Co2Al9(001) [P21/c] on top of SiC(110) [F-43m], fit 4 / r²SCAN+rVV10 with HSE06 band edges (remark: this method failed a lab check: a barrier's change between two metals on one substrate) / barrier height Φ_Bn: 0.833 eV / barrier height Φ_Bp: 1.39 eV
Y2BiO2(001) [I4/mmm] on top of LiF(100) [Fm-3m] / r²SCAN+rVV10 with HSE06 band edges (remark: this method failed a lab check: a barrier's change between two metals on one substrate) / barrier height Φ_Bn: 7.59 eV / barrier height Φ_Bp: 4.26 eV
W(110)/Al2SiO5(101) (andalusite structure) interface / r²SCAN+rVV10 with HSE06 band edges / barrier height Φ_Bn: 2.77 eV
NiAl(110) [Pm-3m] on top of MgMoN2(0001) [P63/mmc], fit 2 / r²SCAN+rVV10 with HSE06 band edges (remark: this method failed a lab check: a barrier's change between two metals on one substrate) / barrier height Φ_Bn: 1.52 eV / barrier height Φ_Bp: -0.237 eV
Nb(110) [Im-3m] on top of Cu3TaS4(110) [P-43m] / r²SCAN+rVV10 with HSE06 band edges (remark: this method failed a lab check: a barrier's change between two metals on one substrate) / barrier height Φ_Bn: 0.940 eV / barrier height Φ_Bp: 1.91 eV
Hf2Ge(211) [I4/mcm] on top of RbYS2(0001) [R-3m] / r²SCAN+rVV10 with HSE06 band edges (remark: this method failed a lab check: a barrier's change between two metals on one substrate) / barrier height Φ_Bn: 2.90 eV / barrier height Φ_Bp: 0.320 eV
Mg(0001) [P63/mmc] on top of PbI2(0001) [P63mc] [4H polytype] / r²SCAN+rVV10 with HSE06 band edges (remark: this method failed a lab check: a barrier's change between two metals on one substrate) / barrier height Φ_Bn: -0.433 eV / barrier height Φ_Bp: 2.63 eV
Ti2AlN(0001) [P63/mmc] on top of AlP(111)A [F-43m] / r²SCAN+rVV10 with HSE06 band edges (remark: this method failed a lab check: a barrier's change between two metals on one substrate) / barrier height Φ_Bn: 0.605 eV / barrier height Φ_Bp: 1.66 eV